* monoclinic ZrO2 [P21/c], Ga on Zr's site, charge +2, spin 3/2, about C1 symmetry, nucleus: Ga with 5 O at 1.87 to 2.17 Å, part of the defect, 2.17 Å from the atom with the most spin: hybrid DFT (HSE06) (remark: a lower, rearranged state exists; the isotropic part lacks core polarization) smallest-magnitude principal value of the ⁶⁹Ga hyperfine tensor -35.3 MHz, intermediate-magnitude principal value of the ⁶⁹Ga hyperfine tensor -36.1 MHz, largest-magnitude principal value of the ⁶⁹Ga hyperfine tensor -36.8 MHz
* rutile SnO2 [P4_2/mnm], Ga–Ga defect pair (Ga_Sn–Ga_Sn), charge -1, spin 1/2, about Cs symmetry, nucleus: Ga with 6 O at 1.94 to 2.17 Å, part of the defect, 2.17 Å from the atom with the most spin: hybrid DFT (HSE06) (remark: the isotropic part lacks core polarization) smallest-magnitude principal value of the ⁶⁹Ga hyperfine tensor -34.6 MHz, intermediate-magnitude principal value of the ⁶⁹Ga hyperfine tensor -35.5 MHz, largest-magnitude principal value of the ⁶⁹Ga hyperfine tensor -36.8 MHz
* zinc-blende GaAs, vacancy–Be defect pair (V_As–Be_Ga), charge +1, spin 1/2, about Cs symmetry, nucleus: Ga with 3 As at 2.40 to 2.41 Å, 4.22 Å from the atom with the most spin, mean of 2 alike: hybrid DFT (HSE06) (remark: this charge is never the stable one; the isotropic part lacks core polarization) smallest-magnitude principal value of the ⁶⁹Ga hyperfine tensor 5.86 MHz, intermediate-magnitude principal value of the ⁶⁹Ga hyperfine tensor 6.16 MHz, largest-magnitude principal value of the ⁶⁹Ga hyperfine tensor 48.1 MHz
* wurtzite GaN [P6_3mc], Mg–Cd defect pair (Mg_Ga–Cd_Ga), charge 0, spin 1, about Cs symmetry, nucleus: Ga with 4 N at 1.93 to 1.96 Å, 5.2 Å from the atom with the most spin: hybrid DFT (HSE06) (remark: the isotropic part lacks core polarization) smallest-magnitude principal value of the ⁶⁹Ga hyperfine tensor -40.5 MHz, intermediate-magnitude principal value of the ⁶⁹Ga hyperfine tensor -43.2 MHz, largest-magnitude principal value of the ⁶⁹Ga hyperfine tensor -43.4 MHz
* beta-Ga2O3, Li–Be defect pair (Li_Ga–Be_Ga), charge 0, spin 1/2, on the Ga site with 4 O at a mean 1.84 Å and the Ga site with 4 O at a mean 1.84 Å, about C1 symmetry, nucleus: Ga with 4 O at 1.82 to 1.86 Å, 3.14 Å from the atom with the most spin: hybrid DFT (HSE06) (remark: the isotropic part lacks core polarization) smallest-magnitude principal value of the ⁶⁹Ga hyperfine tensor -39.6 MHz, intermediate-magnitude principal value of the ⁶⁹Ga hyperfine tensor -41.4 MHz, largest-magnitude principal value of the ⁶⁹Ga hyperfine tensor -41.9 MHz
* zinc-blende GaP [F-43m], P-on-Ga antisite defect, charge +1, spin 1/2, about C3v symmetry, nucleus: Ga with 4 P at 2.36 to 2.37 Å, 9.86 Å from the atom with the most spin, mean of 3 alike: hybrid DFT (HSE06) (remark: the isotropic part lacks core polarization) smallest-magnitude principal value of the ⁶⁹Ga hyperfine tensor 15.2 MHz, intermediate-magnitude principal value of the ⁶⁹Ga hyperfine tensor 15.3 MHz, largest-magnitude principal value of the ⁶⁹Ga hyperfine tensor 17.4 MHz
* InGaZnO4 [P2/m], W on Ga's site, Ga and Zn ordered in rows, charge +2, spin 1/2, about Cs symmetry, nucleus: Ga with 4 O at 1.87 to 1.92 Å, 3.26 Å from the atom with the most spin: hybrid DFT (HSE06) (remark: sensitive to the k-mesh; the isotropic part lacks core polarization) smallest-magnitude principal value of the ⁶⁹Ga hyperfine tensor 169 MHz, intermediate-magnitude principal value of the ⁶⁹Ga hyperfine tensor 169 MHz, largest-magnitude principal value of the ⁶⁹Ga hyperfine tensor 182 MHz
* B1 MgO, Li–Ga defect pair (Li_Mg–Ga_Mg), charge +1, spin 1/2, about Cs symmetry, nucleus: Ga with 6 O at 1.99 to 2.06 Å, part of the defect, 3.61 Å from the atom with the most spin: hybrid DFT (HSE06) (remark: HSE06, which gave the structure, may spread the hole too far; the isotropic part lacks core polarization) smallest-magnitude principal value of the ⁶⁹Ga hyperfine tensor -3.49 MHz, intermediate-magnitude principal value of the ⁶⁹Ga hyperfine tensor -4.44 MHz, largest-magnitude principal value of the ⁶⁹Ga hyperfine tensor -4.56 MHz